First-principles data

W-substituted α-Ga2O3 (R-3c, 1.56% W on the Ga site, 6.5×10²⁰ cm⁻³) (periodically doped with neutral impurities, r2SCAN cell parameters from before doping, excluding SOC) was studied in TASK on r2SCAN geometries (remark: not checked against measurements), where its mean energy of the minority-spin W d level in the conduction band above the valence band edge equals 7.24 eV, its E_min − E_VBM of the minority-spin W d level in the conduction band equals 7.09 eV, its upper edge of the minority-spin W d resonance in the conduction band relative to the VBM equals 7.51 eV, its electron occupancy of the spin-down (minority) W d level in the conduction band equals 0.0 % and its W character of the minority-spin W d resonance in the conduction band equals 55 %.
Within TASK on r2SCAN geometries, InGaZnO4 (R3m) with W on 4% of the Ga sites (4.9×10²⁰ cm⁻³) (crystal with Ga and Zn in separate layers, periodic array of neutral dopants, at the undoped r2SCAN lattice, site symmetry 3m, no spin-orbit coupling) (remark: not checked against measurements; another form is close in energy, and other methods may prefer it) is found to have a mean energy of the minority-spin W d level in the conduction band above the valence band edge of 5.08 eV, an E_min − E_VBM of the minority-spin W d level in the conduction band of 4.90 eV, an upper edge of the minority-spin W d resonance in the conduction band relative to the VBM of 5.35 eV, an electron occupancy of the spin-down (minority) W d level in the conduction band of 0.0 % and a W character of the minority-spin W d resonance in the conduction band of 58 %.